Calculated properties

Calculations on Cu2HgSnS4 [I-42m] (+1.5% (001) biaxial strain) with MACE-MPA-0 (machine-learned potential) yield a strain-induced change in total energy of 1.689 meV per atom and a ⟨σ∥⟩ (tension positive) of 0.817 GPa.

With rVV10, we obtain for NiGa2S4 [C2/m] (uniaxially strained by -4.5% along [010]) a maximum zone-centre phonon frequency ω_max of the modelled cell of 402.8 cm-1, a maximum site-projected spin moment of 1.167 μB, a strain-induced change in total energy of 14.56 meV per atom and an axial stress under uniaxial loading (tensile positive) of -5.216 GPa.

Calculations on Pb7Si [R3m] with GGA-PBEsol (remark: without LO-TO splitting) yield a maximum zone-center phonon frequency (no LO-TO splitting) of 256 cm-1.

With HSE, we obtain for Ga3VO7 [R3m] a computed Eg of 5.0 eV.

Calculations on Sc2TeSe [P-6m2] (uniaxially strained by +3% along [0001]) with HSEsol yield a computed Eg of 0.0 eV.

Calculations on Pb3Sn3S2Se4 [P-3m1] with GGA-PBEsol yield an elastic stiffness constant C44 of 50.10 GPa, an isotropic Poisson ratio (VRH) of 0.265, a polycrystalline longitudinal elastic wave velocity vl of 3.725 km/s, a transverse wave speed cT in a polycrystalline solid of 2.107 km/s and a Debye temperature from elastic wave velocities of 234.3 K.

Calculations on CdMnSe2 [Pmm2] with AK13 (remark: not the ground state) yield an electron effective mass of 0.17 m_0.

With optB88-vdW, we obtain for VTaNbIr [F-43m] (on the lattice of TiTaNbIr) a computed Eg of 0.0 eV.

With HSE, we obtain for Ba2CaV2O8 [R-3m] a density of 4.612 g/cm3, a mean NN distance of 1.876 angstrom, an a-axis lattice constant of 5.732 angstrom, a lattice parameter c of 20.67 angstrom and an average Ca-site bond length (6 nearest neighbors) of 2.570 angstrom.

With GGA-PBEsol, we obtain for HfPtNiCu [Pmmm] a mean density of states in a window of roughly ±0.2 eV centred on EF of 0.765 states/eV per atom, a mean Fermi speed of 2.996 10⁵ m/s, a Hill-averaged shear modulus GH of 58.92 GPa, a Young's modulus E in the Hill approximation of 160.8 GPa, a ħω_p (directional average) of 4.264 eV and a ρ × λ (directional average) of 10.87 10⁻¹⁶ Ω m².

Calculations on Mg2CdZnSe4 [I-42m] (lattice fixed to that of Mg2CdZnS4) with HSE yield a computed smallest valence-to-conduction band gap at the same k-point of 3.209 eV.

Calculations on SrSnC [P4/nmm] with TM yield a mean density of states in a window of roughly ±0.2 eV centred on EF of 0.351 states/eV per atom.